Simulation summary

We ran r²SCAN+rVV10 on acetylacetone (enol) adsorbed on bare Ru(0001) (coverage 0.99 per nm², intact) and found that its Bader charge on the adsorbate (net, positive for electron loss) is -0.59 e and its work function change upon adsorption is -1.20 eV.
When Mo((CH3)3CN)(N(CH3)2) adsorbed on Mo(111) is calculated with rev-vdW-DF2, the Bader charge on the adsorbate (net) is -0.93 e, the adsorbate-induced work function change, one adsorbate per 1.2 nm² is -0.85 eV and the highest unscaled harmonic adsorbate frequency ω<sub>max</sub> is 2998 cm-1.